Formula  Space group  Case  Method  Result
Al2In3P4As  C2, no. 5  -  DFT (r2SCAN)  a 12.87 Å; b 5.768 Å; length of lattice vector c 9.086 Å; calculated density 4.148 g/cm3; average nearest-neighbour interatomic distance 2.432 Å; β (conventional cell) 134.9 deg
silver zinc indium sulfide AgZn2InS4  I-42m, no. 121  -  DFT (r2SCAN)  a 5.587 Å; length of lattice vector c 11.24 Å
Nb14ZnSn  P4/mmm  -  DFT (r2SCAN)  a 6.625 Å; length of lattice vector c 6.580 Å
HfMoAs  P31m  Ga substituting for As (9-fold site), 1 in 9  DFT (r2SCAN)  a 7.110 Å; length of lattice vector c 3.464 Å; average nearest-neighbor distance at the 9-coordinate dopant site 2.763 Å; ΔV_atom/V_atom 0.338 %
La-Ni-Au-Sn compound LaNiAuSn2  Cmme, no. 67  -  DFT (r2SCAN)  a 6.471 Å; b 6.488 Å; length of lattice vector c 10.46 Å
Sr-Mg-Sn compound SrMg2Sn4  P-1, no. 2  -  DFT (r2SCAN)  a 6.482 Å; b 6.991 Å; length of lattice vector c 9.111 Å
Pt2S3Te  Pm  -  r²SCAN+D3(BJ)  a 5.190 Å; b 3.663 Å; length of lattice vector c 6.355 Å; calculated density 8.439 g/cm3; average nearest-neighbour interatomic distance 2.432 Å; average distance between Te and its 3 nearest neighbours 2.624 Å
indium tin telluride InSnTe  -  Sb_Sn in a sheet, 1 in 8  DFT (r2SCAN)  a 4.489 Å; vertical height h between the lowest and highest atoms 9.303 Å; average nearest-neighbor distance at the 4-coordinate dopant site 2.860 Å; relative change in area per atom 0.605 %
LaPdGe2  Cmcm  -  DFT (r2SCAN)  a 4.409 Å; b 17.44 Å; length of lattice vector c 4.402 Å; calculated density 7.665 g/cm3; average nearest-neighbour interatomic distance 2.698 Å; separation of the closest pair of atoms 2.474 Å
rhombohedral BiAlO3  R3c  Rh substituting for Bi, 1 in 8  DFT (r2SCAN)  a 5.339 Å; length of lattice vector c 13.30 Å; average nearest-neighbor distance at the 6-coordinate dopant site 2.176 Å; ΔV_atom/V_atom -1.296 %
indium arsenide InAs  -  S_As, 1 in 16  DFT (r2SCAN)  a 6.120 Å; average nearest-neighbor distance at the 4-coordinate dopant site 2.677 Å; ΔV_atom/V_atom 0.646 %
indium manganese gallium oxide InMn2GaO6  R3, no. 146  F_O (3-fold site), 1 in 24  DFT (r2SCAN)  a 5.153 Å; length of lattice vector c 14.08 Å; average nearest-neighbor distance at the 3-coordinate dopant site 2.145 Å; ΔV_atom/V_atom 1.285 %